Calculated properties

Compound; System; Method; Remark; Result
amorphous SiO2 with 4.1 OH per nm²; "band of the bend of CH bonded to two C and Hf (mixed with the C-C stretch of CH bonded to two C and Hf; the 3rd highest in wavenumber of 5 such; 2 modes per cell) at the reacting site before the step O-H* + O-Hf(C5H5)(NMe2)2* → (O)2Hf(C5H5)(NMe2)* + HNMe2 (earlier: HfCp(NMe2)3 binds at O-H and loses NMe2 as HNMe2), 1.5 nm² cell"; rev-vdW-DF2; "such values missed their lab check in r2SCAN+rVV10; one small patch, and a learned potential made the glass"; harmonic wavenumber (intensity-weighted mean) 1008 cm-1
bare Si(100), with buckled dimers (p(2×2)); "gain peak (mostly the antisymmetric C-H stretch of CH3 bonded to C; the lower in wavenumber of 2 such) in the infrared difference spectrum (after less before, reacting groups only, field normal to the surface, 20 cm-1 line width) of the step Hf(NEtMe)4 → Hf(NEtMe)3* + NEtMe*, 1.2 nm² cell"; r²SCAN+rVV10; the product may have lower forms; harmonic wavenumber 3072 cm-1